| formula | symmetry | case | method | remark | vacuum work function [eV] |
|---|---|---|---|---|---|
| Ru₅V₄Zr (110) surface | P4/mmm | 4.2 Å slab | GAM | - | 4.24 |
| NbV2Ga2 | - | (001) film, about 10 Å thick ({110} on the underlying tetragonal axes), with Ta for the outermost V | DFT-HSE06 | doubtful: the cells may be in different spin or electronic states, so their differences needn't come from the stated change | 3.59 |
| Ga₄Ba₉ (101) surface | I4/m | 10.4 Å slab | r²SCAN+SOC | - | 2.26 |
| ZnRh₂Ba (101̄0) surface | R3̄m | 7.7 Å slab | DFT-r2SCAN | - | 3.36 |